First-principles data

At the DFT (r2SCAN) level, a (101)-oriented Ta₄CoP surface in P4/mcc (slab thickness = 7.7 Å) shows an average DOS within approximately ±0.2 eV of the Fermi level of 0.839 states/eV per atom.
At the DFT (LDA) level, a (101)-oriented MgZr₂Au₃ surface in P4/mmm (slab thickness = 11.9 Å) shows an average DOS within approximately ±0.2 eV of the Fermi level of 0.851 states/eV per atom.
According to hybrid DFT (HSE06), TiTaNbRh in P4mm has an average DOS within approximately ±0.2 eV of the Fermi level of 0.440 states/eV per atom and a mean Fermi speed of 5.919 10⁵ m/s.
According to mTASK, the (111) surface of L12 Pt3Sn in Pm-3m (11.6 Å film) has an average DOS within approximately ±0.2 eV of the Fermi level of 0.678 states/eV per atom.
At the DFT (PBEsol) level, a (10-10)-oriented LaAg₃In₂ surface in P6₃/mmc (slab thickness = 8.3 Å) (remark: doubtful) shows an average DOS within approximately ±0.2 eV of the Fermi level of 0.524 states/eV per atom.
At the DFT (r2SCAN) level, a (100)-oriented Y₅AsSb₄ surface in I4/mmm (slab thickness = 6.4 Å) shows an average DOS within approximately ±0.2 eV of the Fermi level of 0.377 states/eV per atom.
According to WC, La₄Br₅Cl in C2/m has an average DOS within approximately ±0.2 eV of the Fermi level of 0.460 states/eV per atom.
At the DFT (PBEsol) level, a (311)-oriented Cu3Au-type TiPt₃ surface (slab thickness = 3.5 Å) shows an average DOS within approximately ±0.2 eV of the Fermi level of 0.929 states/eV per atom.
At the r²SCAN+SOC level, Zr₃Ir₂RhGa₃ in P-62m shows an average DOS within approximately ±0.2 eV of the Fermi level of 0.484 states/eV per atom.
According to r²SCAN+rVV10, a (100)-oriented TiCoNiZn surface in I-4m2 (slab thickness = 5.8 Å) has an average DOS within approximately ±0.2 eV of the Fermi level of 0.956 states/eV per atom.
According to DFT (PBEsol), Sc₄Pd₂AuGa in R-3m has an average DOS within approximately ±0.2 eV of the Fermi level of 0.684 states/eV per atom, a Hill shear modulus of 38.72 GPa, an E_VRH of 104.1 GPa, an elastic constant C11 of 171.5 GPa, an elastic constant C12 of 88.89 GPa and an elastic constant C13 of 77.89 GPa.
At the optB88-vdW level, the (100) surface of CaCu2GaGe in Imm2 (12.0 Å film) shows an average DOS within approximately ±0.2 eV of the Fermi level of 0.371 states/eV per atom.
According to DFT (PBEsol), the (010) surface of CrRu5 in Cm (6.7 Å film) (remark: doubtful) has an average DOS within approximately ±0.2 eV of the Fermi level of 1.335 states/eV per atom, a spin polarization near E_F of 7.87 % and a largest atomic spin magnetic moment of 1.512 μB.
According to BEEF-vdW, a (110)-oriented Ca₂PdAu surface in Fm-3m (slab thickness = 7.5 Å) (remark: doubtful) has an average DOS within approximately ±0.2 eV of the Fermi level of 0.450 states/eV per atom.
According to DFT (PBEsol), a (110)-oriented Sc₂RuNi surface in Fm-3m (slab thickness = 8.9 Å) has an average DOS within approximately ±0.2 eV of the Fermi level of 0.687 states/eV per atom.
At the hybrid DFT (HSE06) level, AuSnBi in P3m1 shows an average DOS within approximately ±0.2 eV of the Fermi level of 0.395 states/eV per atom and a mean Fermi speed of 12.53 10⁵ m/s.
According to DFT (LDA), a (11-20)-oriented SrMgZn₂Ge₂ surface in P-3m1 (slab thickness = 8.6 Å) has an average DOS within approximately ±0.2 eV of the Fermi level of 0.139 states/eV per atom.
At the hybrid DFT (HSE06) level, a (100)-oriented Ni₄ZnAl surface in C2/m (slab thickness = 11.5 Å) shows an average DOS within approximately ±0.2 eV of the Fermi level of 0.463 states/eV per atom.
According to HSE12s, a (001)-oriented AgCu₃ surface in Imma (slab thickness = 22.1 Å) (remark: doubtful) has an average DOS within approximately ±0.2 eV of the Fermi level of 0.206 states/eV per atom.
At the r²SCAN+SOC level, the (100) surface of CaPdCuGa2 in I-4m2 (6.4 Å film) (remark: doubtful) shows an average DOS within approximately ±0.2 eV of the Fermi level of 0.472 states/eV per atom.
According to hybrid DFT (HSE06), Fe₄Rh₅Zn in P4/mmm has an average DOS within approximately ±0.2 eV of the Fermi level of 0.242 states/eV per atom, a spin polarization near E_F of -36.53 % and a largest atomic spin magnetic moment of 3.721 μB.
According to hybrid DFT (HSE06), a (100)-oriented CoNi₄Si₁₀ surface in I4/m (slab thickness = 8.5 Å) has an average DOS within approximately ±0.2 eV of the Fermi level of 0.203 states/eV per atom.
At the DFT (LDA) level, a (001)-oriented Sc₂TiMnSi₂ surface in P-4m2 (slab thickness = 21.1 Å) shows an average DOS within approximately ±0.2 eV of the Fermi level of 0.943 states/eV per atom, a spin polarization near E_F of -3.98 % and a largest atomic spin magnetic moment of 1.115 μB.
According to DFT (PBEsol), a (100)-oriented Ti₄MoN₄ surface in I4/m (slab thickness = 9.9 Å) has an average DOS within approximately ±0.2 eV of the Fermi level of 0.554 states/eV per atom.